Computed values

formula, space group, theory, remark, bulk modulus divided by modulus of rigidity, longitudinal elastic wave velocity (vl) [km/s], shear wave velocity [km/s], average speed of sound [km/s], Debye temperature TD [K], κ_min [W m⁻¹ K⁻¹]
Ca3Pd4Sn2, C2/m, r2SCAN, "metallic, and in good metals electrons carry most of the heat", 2.66, 4.01, 2.01, 2.25, 237, 0.56
Zr4InGaN2, P-6m2, r2SCAN, "metallic, and in good metals electrons carry most of the heat", 1.59, 6.21, 3.63, 4.03, 469, 1.1
GdAg2Si2, I4/mmm, r2SCAN, "metallic, and in good metals electrons carry most of the heat", 1.75, 4.89, 2.78, 3.09, 348, 0.83
Sr2Rh3Sb4, Fmmm, r2SCAN, "metallic, and in good metals electrons carry most of the heat", 1.57, 3.45, 2.02, 2.24, 231, 0.50
C14H18O3, P1, r²SCAN+rVV10, -, 1.86, 3.72, 2.08, 2.32, 340, 1.1
Y2Rh2O7, Fd-3m, r2SCAN, "metallic, and in good metals electrons carry most of the heat", 2.23, 7.25, 3.84, 4.29, 561, 1.6
La3ZnGaSe7, P63, r²SCAN+rVV10, -, 2.08, 3.84, 2.08, 2.32, 233, 0.51
NiRuGa2, P4/mmm, r2SCAN, "metallic, and in good metals electrons carry most of the heat", 2.26, 5.75, 3.03, 3.39, 432, 1.2